Simulation summary

Pd<sub>5</sub>CuTi<sub>2</sub> (I4/mmm, No. 139) (-1.2% (001) biaxial strain) was studied in PBEsol (remark: without LO-TO splitting), where its top optical phonon equals 256 cm⁻¹.
Within r2SCAN, RhCoNb<sub>10</sub> (C2/m, No. 12) (-3% (100) biaxial strain) is found to have a volume of 16.5 Å³ per atom.
Within LDA, rock-salt InAs (Fm-3m) (-2% biaxial strain in the (001) plane) is found to have a density of states within about 0.2 eV of the Fermi level of 0.556 states/eV per atom and a mean Fermi velocity of 8.575 10⁵ m/s.
Within r2SCAN, V2Mn (I4/mmm) (-1.5% biaxial strain in the (110) plane) is found to have a lattice constant a of 2.873 Å, a lattice constant c of 8.677 Å, a density of 7.277 g/cm³, a mean distance to the nearest neighbour of 2.439 Å, a shortest distance from Mn to its first shell of neighbours of 2.439 Å and a longest distance from Mn to its first shell of neighbours of 2.487 Å.
InHgCsCl<sub>6</sub> (P312, No. 149) was studied in r²SCAN+D4, where its calculated smallest direct gap equals 3.445 eV.
Au<sub>2</sub>Pd<sub>3</sub>Zr (Cmmm, No. 65) (+1% (001) biaxial strain) was studied in EAM (force field), where its volume equals 17.2 Å³ per atom.
Within PBEsol, rock-salt vanadium monocarbide (remark: without LO-TO splitting) is found to have a top optical phonon of 573 cm⁻¹.
Within SCAN+rVV10, InVHf<sub>2</sub> (P4/mmm, No. 123) is found to have a volume of 19.2 Å³ per atom.
RhTiSc (P-62m, No. 189) was studied in r²SCAN+SOC, where its density of states within about 0.2 eV of the Fermi level equals 1.147 states/eV per atom.
YGaSe3 (P3m1) was studied in LDA (remark: doubtful: the gap is so narrow that the bands may be inverted), where its hole mass (harmonic mean over directions) equals 0.419 m_e.
Within r²SCANh, ordered Ga<sub>0.25</sub>In<sub>0.75</sub>P<sub>0.25</sub>As<sub>0.75</sub> (Cm, No. 8) is found to have a calculated smallest direct gap of 0.737 eV.
Within PET-MAD-S 1.6 (machine-learned potential), Hg<sub>3</sub>Zn<sub>3</sub>Se<sub>2</sub>S<sub>4</sub> (Cm, No. 8) (remark: without LO-TO splitting) is found to have a top optical phonon of 312 cm⁻¹.